Simulation summary

Compound  Space group  Functional  Density [g/cm³]  Energy above competing phases [meV/atom]  Cohesive energy [eV/atom]  States at Fermi level [per eV per atom]
cobalt niobium silicide Co$_{2}$NbSi  Cmc2$_{1}$  DFT-r2SCAN  7.85  43  5.61  0.46
Re6RhB  P-6m2  DFT-r2SCAN  18.87  95  7.09  0.73